MACE-MPA-0 (machine-learned potential) gives Y4OTe5 (space group C2/m) a formation energy of -1.56 eV/atom.

PBEsol+D3(BJ) gives AuBiS2 (space group R-3m) (remark: doubtful: it includes the strain energy of another functional's geometry) a formation energy of -0.22 eV/atom.

GGA-PBEsol predicts that Cs3PSeS2 (space group Cc) has a formation energy of -0.95 eV/atom.

HSE gives BaCdO2 (space group P3121) a formation energy of -1.85 eV/atom.

HSE predicts that Pd5P (space group Cmme) (remark: doubtful: it includes the strain energy of another functional's geometry) has a formation energy of -0.24 eV/atom.

r²SCAN gives Fr4HgP2 (space group R-3m) a formation energy of -0.43 eV/atom.

rev-vdW-DF2 gives PdHCl6 (space group C2/m) a formation energy of -0.37 eV/atom.

r²SCAN gives Ca2CdAuZn4 (space group Pm) a formation energy of -0.36 eV/atom.

PBEsol+D3(BJ) gives C16H14IN3O2 (space group P1) (remark: doubtful: it includes the strain energy of another functional's geometry) a formation energy of -0.08 eV/atom.

GGA-PBEsol gives BaSrPt (space group P4/nmm) a formation energy of -0.52 eV/atom.

PET-MAD-S 1.6 (machine-learned potential) predicts that Nb10Ge7 (space group P-31m) has a formation energy of -0.52 eV/atom.

MACE-MPA-0 (machine-learned potential) gives Ru2NiSn (space group P4/mmm) a formation energy of 0.13 eV/atom.

GGA-PBEsol predicts that Ni2Ru (space group P2/m) has a formation energy of 0.12 eV/atom.

GGA-PBEsol gives Ba2AlSbO6 (space group Fm-3m) a formation energy of -2.61 eV/atom.

MACE-MPA-0 (machine-learned potential) predicts that ZnSnBi2 (space group Pmmn) has a formation energy of 0.10 eV/atom.

GGA-PBEsol predicts that CuAlTiSe4 (space group I-4) has a formation energy of -0.69 eV/atom.

r²SCAN gives Ba4As2O (space group I4mm) a formation energy of -1.79 eV/atom.

rVV10 gives UIr6Ge6 (space group P6/mmm) (remark: not the ground state) a formation energy of -0.17 eV/atom.

r²SCAN predicts that Zr4Ir7Ge6 (space group Im-3m) has a formation energy of -0.86 eV/atom.

optPBE-vdW predicts that ScMn3S4 (space group R-3m) has a formation energy of -1.02 eV/atom.

RPA@r²SCAN predicts that ordered TaPdAl0.5In0.5 (space group P-4m2) has a formation energy of -0.19 eV/atom.

OFR2 predicts that Zr6GeSb (space group Pm-3) has a formation energy of -0.42 eV/atom.

r²SCAN-L predicts that ordered KAl0.5Ga0.5Se2 (space group C2) (C2 configuration, 33% heteroatomic pairs) (remark: doubtful: it includes the strain energy of another functional's geometry) has a formation energy of -1.15 eV/atom.

r²SCAN gives Ag7Al (space group I4/mmm) a formation energy of -0.02 eV/atom.